* ThAu [Cmcm]: GGA-PBEsol lowest zone-center optical phonon frequency (negative if imaginary) 58.61 cm-1
* SiC [P-6m2]: DFT-LDA lowest zone-center optical phonon frequency (negative if imaginary) 70.60 cm-1
* fluorite-type cobalt disilicide, ε_[111] = -1%, uniaxial: GGA-PBE lowest zone-center optical phonon frequency (negative if imaginary) 325.5 cm-1
* Ba2HfZrO6 [Fm-3m]: SevenNet-0 (machine-learned potential) lowest zone-center optical phonon frequency (negative if imaginary) 61.66 cm-1
* Ag₂AlPd [F-43m]: PET-MAD-S 1.6 (machine-learned potential) lowest zone-center optical phonon frequency (negative if imaginary) 121.3 cm-1
* ordered Cd₀.₅Zn₀.₅O [P3m1], ε_[0001] = -1%, uniaxial: GGA-PBEsol lowest zone-center optical phonon frequency (negative if imaginary) 32.50 cm-1
* GeSi7 [Pmm2]: GGA-PBEsol lowest zone-center optical phonon frequency (negative if imaginary) 105.5 cm-1
* TiSiO₄ (titanium orthosilicate) [Cmmm], keeping the SiGeO₄ lattice: GGA-PBE lowest zone-center optical phonon frequency (negative if imaginary) 131.4 cm-1
* Cu₃Fe₃Sn₂ [P-6m2]: MACE-MPA-0 (machine-learned potential) lowest zone-center optical phonon frequency (negative if imaginary) 83.76 cm-1
* ordered Cd₀.₅Zn₀.₅Se₀.₅Te₀.₅ [P3m1]: GGA-PBE lowest zone-center optical phonon frequency (negative if imaginary) 38.00 cm-1
* WO₃ (tungstic oxide) [Pm-3m], ε_[111] = -3%, uniaxial: GGA-PBE lowest zone-center optical phonon frequency (negative if imaginary) -300.7 cm-1
* InBr (indium monobromide) [Cmcm], ε_[100] = +2%, uniaxial: rev-vdW-DF2 lowest zone-center optical phonon frequency (negative if imaginary) 23.15 cm-1
* ordered GaP₀.₅As₀.₅ [P3m1], biaxial ε∥ = -2%, (10-10) plane: PET-OMat-S (machine-learned potential) lowest zone-center optical phonon frequency (negative if imaginary) 57.21 cm-1
* CaO₆SrVZr [Pmmm]: CHGNet 0.3.0 (machine-learned potential) lowest zone-center optical phonon frequency (negative if imaginary) -190.1 cm-1
* FHY [F-43m], at 12 gigapascals: GGA-PBEsol lowest zone-center optical phonon frequency (negative if imaginary) 369.5 cm-1
* Li₂OSeZn [P4/mmm], ε_[100] = +2.4%, uniaxial: GGA-PBE lowest zone-center optical phonon frequency (negative if imaginary) -53.60 cm-1